First-principles data

H3PO4-assisted hydrolysis of the Si–N bond of Si(OH)-NH at a corner of the Si4(NH)6 cage (silicon nitride cluster model, other corners H-terminated) in aqueous solution, 3 further explicit waters, etchant at 1 mol/L, associative path by ωB97M-V/C-PCM//B3LYP-D4 (remark: this method missed its lab check; ωB97M-V's Si-N barriers are far below those from measured etch rates) => ΔG‡(25 °C, largest rise from reactants or any earlier minimum) 52.6 kJ/mol, log10 of the per-bond transition state theory rate in s⁻¹ at 25 °C in 1 M etchant 3.6
aqueous cleavage of the Si-Si bond of SiH-Si under the dimer of a nine-atom cage cut from Si(100) and capped with H (a cluster model of silicon) by HF, 3 further explicit waters, etchant at 1 mol/L, an alternative to the lowest path found, direct path with no adduct by LC-ωPBE-D3(BJ)/SMD//B3LYP-D4 (remark: this method missed its lab check) => ΔG‡(25 °C, largest rise from reactants or any earlier minimum) 136.7 kJ/mol
aqueous HF/acetic acid etch step that breaks the Si-O bond of the SiO2 model cluster Si(OH)3-OSiH3, 3 further explicit waters, etchant at 1 mol/L, its parts already together, an alternative to the lowest path found, associative path by r2SCAN-D4/SMD//B3LYP-D4 (remark: this method missed its lab check) => ΔG‡(25 °C, largest rise from reactants or any earlier minimum) 39.1 kJ/mol
H3O⁺-promoted hydrolysis of the Ge–F bond of Ge(OH)3-F in aqueous acid, 3 further explicit waters, etchant at 1 mol/L, associative path by LC-ωPBE-D3(BJ)/SMD//B3LYP-D4 (remark: this method missed its lab check; probably too high, as the hydronium must stay beside the bond) => ΔG‡(25 °C, largest rise from reactants or any earlier minimum) 72.6 kJ/mol, log10 of the per-bond transition state theory rate in s⁻¹ at 25 °C in 1 M etchant 0.1
aqueous HF/acetic acid etch step that breaks the Ge-Si bond of the SiGe model cluster Ge(SiH3)(OH)2-SiH3, 3 further explicit waters, etchant at 1 mol/L, its parts already together, associative path by ωB97M-V/C-PCM//B3LYP-D4 (remark: this method missed its lab check; ωB97M-V's barriers for Ge and SiGe are far above those from measured etch rates) => ΔG‡(25 °C, largest rise from reactants or any earlier minimum) 154.0 kJ/mol, log10 of the per-bond transition state theory rate in s⁻¹ at 25 °C with 1 M preformed etchant complex -14.2
the aqueous cleavage of the Si-Ge bond of Si(GeH3)(OH)2-GeH3 (a cluster model of SiGe) by H2F3⁻, 3 further explicit waters, etchant at 1 mol/L, associative path by PBE0-D3(BJ)/SMD//B3LYP-D4 (remark: this method missed its lab check; ωB97M-V's barriers for Ge and SiGe are far above those from measured etch rates) => ΔG‡(25 °C, largest rise from reactants or any earlier minimum) 52.9 kJ/mol, log10 of the per-bond transition state theory rate in s⁻¹ at 25 °C in 1 M etchant 3.5
aqueous Si(OSiH3)F2-OSiH3 + HF reaction (Si–O cleavage, SiO2 cluster model), no further explicit waters, etchant at 1 mol/L, associative path by ωB97M-V/C-PCM//B3LYP-D4 (remark: this method missed its lab check) => ΔG‡(25 °C, largest rise from reactants or any earlier minimum) 111.6 kJ/mol, log10 of the per-bond transition state theory rate in s⁻¹ at 25 °C in 1 M etchant -6.8
aqueous cleavage of the Sn-O bond of Sn(CH3)(OH)2-OSn(OH)2CH3 (a cluster model of a tin-oxo resist) by oxalic acid, 3 further explicit waters, etchant at 1 mol/L, a path on which the metal first binds the new group by LC-ωPBE-D3(BJ)/SMD//B3LYP-D4 (remark: this method missed its lab check; the metal has fewer neighbors than in many solids, so may react far more easily than its film; the metal may hold too few waters; ωB97M-V's barriers on metals are below measured ones; forms with a further bridge, which can be much lower, were left out) => ΔG‡(25 °C, largest rise from reactants or any earlier minimum) 37.6 kJ/mol, log10 of the per-bond transition state theory rate in s⁻¹ at 25 °C in 1 M etchant 6.2
Si-Si scission by OH⁻(aq) (Si model cluster: Si(OH)2F-SiH3), 3 further explicit waters, etchant at 1 mol/L, associative path by r2SCAN-D4/SMD//B3LYP-D4 (remark: this method missed its lab check) => ΔG‡(25 °C, largest rise from reactants or any earlier minimum) 46.8 kJ/mol, log10 of the per-bond transition state theory rate in s⁻¹ at 25 °C in 1 M etchant 4.6
aqueous cleavage of the Si-N bond of Si(NH2)2(OH)-NHSiH3 (a cluster model of silicon nitride) by HO2⁻ (keeping its O-O bond), 3 further explicit waters, etchant at 1 mol/L, an alternative to the lowest path found, associative path by ωB97M-V/SMD//B3LYP-D4 (remark: this method missed its lab check; ωB97M-V's Si-N barriers are far below those from measured etch rates) => ΔG‡(25 °C, largest rise from reactants or any earlier minimum) 46.8 kJ/mol
aqueous cleavage of the Sc-N bond of Sc(OH)2(H2O)-NHSc(OH)2(H2O) (a cluster model of ScN) by H2O2 (keeping its O-O bond), 3 further explicit waters, etchant at 1 mol/L, a path on which the metal first binds the new group by ωB97M-V/SMD//B3LYP-D4 (remark: this method missed its lab check; the metal has fewer neighbors than in many solids, so may react far more easily than its film; the metal may hold too few waters; ωB97M-V's barriers on metals are below measured ones; forms with a further bridge, which can be much lower, were left out) => ΔG‡(25 °C, largest rise from reactants or any earlier minimum) 58.6 kJ/mol, log10 of the per-bond transition state theory rate in s⁻¹ at 25 °C in 1 M etchant 2.5
acid attack by H3O⁺ on the H-rich nitride or polysilazane model cluster SiH(NH2)2-NHSiH3 in water with hydrolysis of the Si–N bond, 3 further explicit waters, etchant at 1 mol/L, an alternative to the lowest path found, associative path by r2SCAN-D4/SMD//B3LYP-D4 (remark: this method missed its lab check; ωB97M-V's Si-N barriers are far below those from measured etch rates) => ΔG‡(25 °C, largest rise from reactants or any earlier minimum) 63.3 kJ/mol
oxidation in water of the germanium–hydrogen bond of GeH2(GeH3)-H, a cluster representing germanium, by H2O2, 3 further explicit waters, etchant at 1 mol/L, one-step oxidation by ωB97M-V/SMD//B3LYP-D4 (remark: this method missed its lab check; B3LYP-D4 and ωB97M-V disagree, so the saddle may be misplaced; probably too high, as this functional overestimates saddles with a long O-O bond; ωB97M-V's barriers for Ge and SiGe are far above those from measured etch rates) => ΔG‡(25 °C, largest rise from reactants or any earlier minimum) 168.2 kJ/mol, log10 of the per-bond transition state theory rate in s⁻¹ at 25 °C in 1 M etchant -16.7, log k2 (Eyring, per bond, k2 in M⁻¹ s⁻¹, 25 °C, infinite dilution) -16.7
aqueous cleavage of the Si-As bond of SiH2(OH)-AsH2 (a cluster model of arsenic-doped silicon) by HF2⁻, 3 further explicit waters, etchant at 1 mol/L, associative path by r2SCAN-D4/SMD//B3LYP-D4 (remark: this method missed its lab check) => ΔG‡(25 °C, largest rise from reactants or any earlier minimum) 42.7 kJ/mol, log10 of the per-bond transition state theory rate in s⁻¹ at 25 °C in 1 M etchant 5.3
Si–O bond cleavage in Si(OSiH3)F2-OSiH3 (SiO2 cluster model) by HO2⁻ in aqueous solution with the anion's O–O bond left intact, 3 further explicit waters, etchant at 1 mol/L, an alternative to the lowest path found, associative path by PBE0-D3(BJ)/SMD//B3LYP-D4 (remark: this method missed its lab check; rough, as a constrained structure stands in for a saddle) => ΔG‡(25 °C, largest rise from reactants or any earlier minimum) 71.3 kJ/mol
aqueous Ga(OH)F(H2O)-OGa(OH)2(H2O) + H3PO4 reaction (Ga–O cleavage, Ga2O3 cluster model), 3 further explicit waters, etchant at 1 mol/L, a path on which the metal first binds the new group by r2SCAN-D4/SMD//B3LYP-D4 (remark: this method missed its lab check; the metal has fewer neighbors than in many solids, so may react far more easily than its film; the metal may hold too few waters; ωB97M-V's barriers on metals are below measured ones; forms with a further bridge, which can be much lower, were left out) => ΔG‡(25 °C, largest rise from reactants or any earlier minimum) 46.4 kJ/mol, log10 of the per-bond transition state theory rate in s⁻¹ at 25 °C in 1 M etchant 4.7
breaking of the Si-N bond by F⁻(aq) in silicon nitride modeled as the cluster Si(OH)3-NHSiH3, 3 further explicit waters, etchant at 1 mol/L, associative path by ωB97M-V/SMD//B3LYP-D4 (remark: this method missed its lab check; ωB97M-V's Si-N barriers are far below those from measured etch rates) => ΔG‡(25 °C, largest rise from reactants or any earlier minimum) 64.8 kJ/mol, log10 of the per-bond transition state theory rate in s⁻¹ at 25 °C in 1 M etchant 1.4, log k2 (Eyring, per bond, k2 in M⁻¹ s⁻¹, 25 °C, infinite dilution) 1.4
acid-hydrolytic rupture of the Si–N linkage of Si(NH2)2F-NHSiH3 (a molecular model of silicon nitride) by H3O⁺ in aqueous media, 2 further explicit waters, etchant at 1 mol/L, an alternative to the lowest path found, associative path by r2SCAN-D4/SMD//B3LYP-D4 (remark: this method missed its lab check; rough, as a constrained structure stands in for a saddle; ωB97M-V's Si-N barriers are far below those from measured etch rates) => ΔG‡(25 °C, largest rise from reactants or any earlier minimum) 52.6 kJ/mol
the aqueous cleavage of the Si-O bond of SiF3-OSi(NH2)3 (a cluster model of silicon oxynitride) by water, 3 further explicit waters, in pure water, an alternative to the lowest path found, associative path by r2SCAN-D4/SMD//B3LYP-D4 (remark: this method missed its lab check) => ΔG‡(25 °C, largest rise from reactants or any earlier minimum) 47.7 kJ/mol
the aqueous cleavage of the Si-Ge bond of Si(SiH3)2(OH)-GeH3 (a cluster model of SiGe) by water, 3 further explicit waters, in pure water, direct path with no adduct by ωB97M-V/C-PCM//B3LYP-D4 (remark: this method missed its lab check; ωB97M-V's barriers for Ge and SiGe are far above those from measured etch rates) => ΔG‡(25 °C, largest rise from reactants or any earlier minimum) 81.2 kJ/mol, log10 k (Eyring, per bond, k in s⁻¹, 25 °C, pure water) -1.4
Si(NH2)2F-NHSiH3 + H2O reaction in aqueous solution (Si–N cleavage, silicon nitride cluster model), 3 further explicit waters, in pure water, an alternative to the lowest path found, associative path by r2SCAN-D4/SMD//B3LYP-D4 (remark: this method missed its lab check; the vibrations don't confirm a saddle; ωB97M-V's Si-N barriers are far below those from measured etch rates) => ΔG‡(25 °C, largest rise from reactants or any earlier minimum) 45.2 kJ/mol
Ge-H scission by OH⁻ (aq., Ge(SiH3)2(OH)-H cluster for SiGe), 3 further explicit waters, etchant at 1 mol/L, an alternative to the lowest path found, associative path by ωB97M-V/SMD//B3LYP-D4 (remark: this method missed its lab check; ωB97M-V's barriers for Ge and SiGe are far above those from measured etch rates) => ΔG‡(25 °C, largest rise from reactants or any earlier minimum) 102.9 kJ/mol
the aqueous cleavage of the Si-O bond of Si(OH)3-OSiH3 (a cluster model of SiO2) by water (helped by H2PO4⁻), 3 further explicit waters, etchant at 1 mol/L, an alternative to the lowest path found, associative path by LC-ωPBE-D3(BJ)/SMD//B3LYP-D4 (remark: this method missed its lab check) => ΔG‡(25 °C, largest rise from reactants or any earlier minimum) 68.3 kJ/mol
the aqueous cleavage of the Si-O bond of Si(OH)3-OH by NH2OH (by its O), 3 further explicit waters, etchant at 1 mol/L, an alternative to the lowest path found, associative path by LC-ωPBE-D3(BJ)/SMD//B3LYP-D4 (remark: this method missed its lab check; a structure keeps a stray imaginary mode) => ΔG‡(25 °C, largest rise from reactants or any earlier minimum) 75.2 kJ/mol